Computed values

| crystal | space group | system | theory | remark | result | experiment |
|---|---|---|---|---|---|---|
| CuMoTi2 | Fm-3m, #225 | (1 1 0) surface, 8.7 Å thick | PET-OMAD-S (machine-learned potential) | - | surface energy 2.15 J/m² | - |
| V3Ir4Al8 | Pm-3m | neutral Al interstitial, 30-atom cell, from the pure elements | PBEsol | - | formation energy 0.59 eV | - |
| Ca2Ga3InZn4 | P-4m2, #115 | indium-site magnesium (MgIn), substituted fraction x = 1/4 | r2SCAN | - | density of states within about 0.4 eV of the Fermi level 0.335 states/eV per atom | - |
| As4Ga5InP2 | Pmm2, #25 | - | HSE06 | - | theoretical widest gap near the Fermi level 1.418 eV; theoretical gap between filled and empty levels 1.418 eV | - |
| Ti3Te | Pm-3n | - | RPA@r²SCAN | - | formation energy -0.33 eV per atom | - |
| AlN2Y | Pna21, #33 | (0 1 0) surface, 3.5 Å thick | LDA | - | electron affinity 2.27 eV | - |
| La2NiAu2 | C2/m | (010) surface, 8.0 Å film | r²SCAN+rVV10 | - | density of states within about 0.2 eV of the Fermi level 0.649 states/eV per atom | - |
| ScHf2Zr4 | R-3m | - | PBEsol | - | volume 22.4 Å³ per atom | - |
| HSe2V | - | neutral selenium vacancy (Vac_Se) in a sheet, cell size N_atoms = 48 | HSE06 | - | theoretical widest gap near the Fermi level 1.057 eV; theoretical gap between filled and empty levels 1.057 eV | - |
| Co7Ge3 | C2/m, #12 | - | PBEsol+DMFT | - | largest lasting moment of a d shell in the paramagnet 0.499 μB; largest instantaneous moment of a d shell 1.484 μB; mass enhancement of the quasiparticles 1.711 | - |
| Li4UO5 | I4/m | P substituting for O (next to 5 Li and 1 U), 1 in 20 | TASK | - | net spin moment of the cell 1.003 μB; largest spin moment on one atom 0.402 μB | - |
| C2N6Nb3Ti5 | Pm, #6 | neutral niobium vacancy (VNb) (next to 1 C and 5 N), cell size N_atoms = 32 | AM05 | - | density of states within about 0.4 eV of the Fermi level 0.371 states/eV per atom | - |
| YTaGe | P4/nmm | (100) surface, 4.0 Å film | LDA | - | work function 3.46 eV | - |
| NOSc2 | C2/c, #15 | (0 0 1) surface, 11.1 Å thick | HISS | - | work function 1.78 eV | - |
| Rh | Fm-3m | (001) surface, 17.0 Å film | optB88-vdW | - | work function 5.44 eV | Rh (fcc, Fm-3m): work function = 4.8 eV (photoelectric) |
| In2Mg5Sr | Immm, #71 | (0 1 0) surface, 13.0 Å thick | HSE06 | - | density of states within about 0.2 eV of the Fermi level 0.417 states/eV per atom | - |
| Cd2OSe | Cmc21 | (100) surface, 7.5 Å film | HSE06 | - | ionization potential 6.44 eV | - |
| BaCaPb | Pnma | - | HSE06 | - | theoretical band gap 0.61 eV | - |
| Fe4Ge2Lu | P42/mnm, #136 | - | HSE06 | - | theoretical band gap 0.00 eV | - |
| SeTeW | Pmmn, #59 | two-dimensional crystal, 1 layer thick | r²SCAN+rVV10 | - | formation energy -0.26 eV per atom | - |
| Ca2Pt4ZnSi3 | P-4m2 | neutral Pt vacancy (site 2 of 3), 40-atom cell | SOGGA | - | density of states within about 0.4 eV of the Fermi level 0.488 states/eV per atom | - |
| Cl2Se2Th | C2/m, #12 | two-dimensional crystal, 2 layers thick | MGGAC | - | ionization potential 6.46 eV | - |
| Ge2Mn3 | R-3m, #166 | (10-11) surface, 8.4 Å thick | r2SCAN | doubtful | work function 4.40 eV | - |
| BSe | Fmm2, #42 | - | v2-sregTM | - | theoretical smallest direct gap 3.200 eV | - |
| As3Mn4P | Pm, #6 | manganese-site titanium (TiMn) (site 2 of 4), substituted fraction x = 1/16 | PBEsol | - | lattice constant a 5.374 Å; lattice constant b 3.288 Å; lattice constant c 5.963 Å; mean distance from the doped site to its 10 nearest neighbours 2.594 Å; change in volume per atom 1.120 % | - |
| AlNi5 | P-62m, #189 | (10-10) surface, 7.4 Å thick | r2SCAN | - | density of states within about 0.2 eV of the Fermi level 0.968 states/eV per atom; spin polarisation near the Fermi level -51.53 %; largest spin moment on one atom 0.697 μB | - |
| Bi3Se3Te | P21/m, #11 | (0 1 0) surface, 4.0 Å thick | r2SCAN | - | mean distance to the nearest neighbour 2.729 Å; distance between the film's outermost nuclei 2.674 Å; shortest distance between two atoms 2.643 Å | - |
| Fe3Nb2Zn3Zr4 | C2/m, #12 | - | mTASK | - | density of states within about 0.4 eV of the Fermi level 0.643 states/eV per atom; spin polarisation near the Fermi level 4.78 %; largest spin moment on one atom 2.509 μB | - |
| Ag2CdS3SeSn | Cm, #8 | - | HSE06 | - | lattice constant a 8.265 Å; lattice constant b 8.162 Å; lattice constant c 7.324 Å; density 5.050 g/cm³; mean distance to the nearest neighbour 2.485 Å; β of the conventional cell 124.1 ° | - |
| WRh3 | P63/mmc | Ru substituting for Rh, 1 in 18 | HSE06 | - | substitution energy 0.09 eV | - |
| AlAsC2Nb4 | P-6m2, #187 | neutral interstitial aluminum (Al_i), cell size N_atoms = 32 | r2SCAN | - | largest shift of a host atom 0.908 Å | - |
| Al5Sb3Se3 | Pmm2 | - | r2SCAN | - | formation energy -0.56 eV per atom | - |